K2AuBi in Cmcm by r2SCAN+rVV10 → crystal density 5.84 g/cm^3, formation energy ΔEcp relative to the most competing phases -24 meV atom⁻¹, crystal binding energy relative to isolated atoms 2.53 eV atom⁻¹
Bi2In4S9 in P2_1/m by r2SCAN+rVV10 → crystal density 5.50 g/cm^3, formation energy ΔEcp relative to the most competing phases 4 meV atom⁻¹, crystal binding energy relative to isolated atoms 3.56 eV atom⁻¹
Ta2VC3 in C2/m by DFT (PBEsol) → crystal density 12.07 g/cm^3, formation energy ΔEcp relative to the most competing phases 56 meV atom⁻¹, electronic density of states at the Fermi level N(EF) 0.37 per eV per atom
theta-Al2O3 in C2/m by DFT (r2SCAN) → crystal density 3.62 g/cm^3, formation energy ΔEcp relative to the most competing phases 21 meV atom⁻¹, crystal binding energy relative to isolated atoms 6.43 eV atom⁻¹ [expt.: density 3.56 g/cm³ (θ, monoclinic); Al2O3 (hexagonal, R-3c): cohesive energy 6.342 eV per atom (0 K)]
Hf4ZnN2 in R-3m by DFT (r2SCAN) → crystal density 12.41 g/cm^3, formation energy ΔEcp relative to the most competing phases 61 meV atom⁻¹, crystal binding energy relative to isolated atoms 6.40 eV atom⁻¹, electronic density of states at the Fermi level N(EF) 0.45 per eV per atom
LuScRu2 in Fm-3m by DFT (r2SCAN) → crystal density 10.17 g/cm^3, formation energy ΔEcp relative to the most competing phases 7 meV atom⁻¹, crystal binding energy relative to isolated atoms 5.73 eV atom⁻¹, electronic density of states at the Fermi level N(EF) 0.75 per eV per atom
K3As2Te4 in P2_1/c by DFT (r2SCAN) → crystal density 3.65 g/cm^3, formation energy ΔEcp relative to the most competing phases 36 meV atom⁻¹, crystal binding energy relative to isolated atoms 2.61 eV atom⁻¹
MoBe4Cd3Sn8P16 in I-4 by DFT (r2SCAN) → crystal density 4.43 g/cm^3, crystal binding energy relative to isolated atoms 3.40 eV atom⁻¹
FeRh4Si2 in R-3m by DFT (r2SCAN) → crystal density 9.11 g/cm^3, formation energy ΔEcp relative to the most competing phases 0 meV atom⁻¹, crystal binding energy relative to isolated atoms 5.79 eV atom⁻¹, electronic density of states at the Fermi level N(EF) 0.30 per eV per atom
Pb3ZrTi2O9 in Pmm2 by r2SCAN+U → crystal density 7.74 g/cm^3, formation energy ΔEcp relative to the most competing phases 22 meV atom⁻¹
weberite-type Gd3NbO7 in Cmcm by r2SCAN+rVV10 → crystal density 7.55 g/cm^3, formation energy ΔEcp relative to the most competing phases -10 meV atom⁻¹, crystal binding energy relative to isolated atoms 7.20 eV atom⁻¹
NbRuP in Pnma by r2SCAN+rVV10 → crystal density 8.90 g/cm^3, formation energy ΔEcp relative to the most competing phases -156 meV atom⁻¹, crystal binding energy relative to isolated atoms 6.62 eV atom⁻¹, electronic density of states at the Fermi level N(EF) 0.22 per eV per atom
SrCu2GeS4 in P3_221 by DFT (r2SCAN) → crystal density 4.17 g/cm^3, formation energy ΔEcp relative to the most competing phases -8 meV atom⁻¹, crystal binding energy relative to isolated atoms 4.09 eV atom⁻¹ [expt.: SrCu2GeS4 (trigonal): density 4 g/cm³ (directly measured, not X-ray)]
Ca4CrN4 in Pnma by DFT (r2SCAN) → crystal density 3.00 g/cm^3, formation energy ΔEcp relative to the most competing phases 48 meV atom⁻¹, crystal binding energy relative to isolated atoms 4.49 eV atom⁻¹
Sc5Te6 in C2/m by r2SCAN+rVV10 → crystal density 5.57 g/cm^3, formation energy ΔEcp relative to the most competing phases 29 meV atom⁻¹, crystal binding energy relative to isolated atoms 4.70 eV atom⁻¹, electronic density of states at the Fermi level N(EF) 0.58 per eV per atom
Mo2TeSe3 in Cmce by r2SCAN+D4 → crystal density 6.96 g/cm^3, formation energy ΔEcp relative to the most competing phases 6 meV atom⁻¹
Sc6Te3Se2 in C2/m by DFT (r2SCAN) → crystal density 5.09 g/cm^3, formation energy ΔEcp relative to the most competing phases 130 meV atom⁻¹, crystal binding energy relative to isolated atoms 4.56 eV atom⁻¹, electronic density of states at the Fermi level N(EF) 0.62 per eV per atom
In32As32F in P-43m, spin polarization neglected by DFT (r2SCAN) → crystal density 6.80 g/cm^3, crystal binding energy relative to isolated atoms 2.77 eV atom⁻¹, electronic density of states at the Fermi level N(EF) 0.642 per eV per atom
HgIBr in Cmc2_1 by r2SCAN+rVV10 → crystal density 6.32 g/cm^3, formation energy ΔEcp relative to the most competing phases 6 meV atom⁻¹, crystal binding energy relative to isolated atoms 1.66 eV atom⁻¹
beta-As2Te3 by r2SCAN+D4 → crystal density 6.20 g/cm^3, formation energy ΔEcp relative to the most competing phases 19 meV atom⁻¹ [expt.: As2Te3 (monoclinic, C2/m): density 6.25 g/cm³]
Pt2CuAl in P4/mmm by DFT (r2SCAN) → crystal density 14.51 g/cm^3, formation energy ΔEcp relative to the most competing phases 11 meV atom⁻¹, crystal binding energy relative to isolated atoms 5.46 eV atom⁻¹, electronic density of states at the Fermi level N(EF) 0.18 per eV per atom
C40 CrSi2 by DFT-LDA → crystal density 5.28 g/cm^3, formation energy ΔEcp relative to the most competing phases 13 meV atom⁻¹ [expt.: density 4910 kg/m³ (C40)]
SrMg2Cu2 in C2/m by DFT (r2SCAN) → crystal density 3.80 g/cm^3, formation energy ΔEcp relative to the most competing phases 48 meV atom⁻¹, crystal binding energy relative to isolated atoms 2.67 eV atom⁻¹, electronic density of states at the Fermi level N(EF) 0.47 per eV per atom
Ag2InBSe4 in I-4 by DFT (r2SCAN) → crystal density 5.82 g/cm^3, formation energy ΔEcp relative to the most competing phases 33 meV atom⁻¹, crystal binding energy relative to isolated atoms 3.38 eV atom⁻¹